missing O atom near the interface of SiO2 with 4H-SiC(11-20), 2.0 Å into the amorphous SiO2 from interface 1, at a site bonded to 2 Si | HSE (remark: one site in one model; this method missed its lab check) | transition level above valence band of 4H-SiC (+2/0): 0.01 eV | transition level below conduction band of 4H-SiC (+2/0): 3.12 eV | transition level above valence band of amorphous SiO2 (+2/0): 2.38 eV | transition level below conduction band of amorphous SiO2 (+2/0): 5.09 eV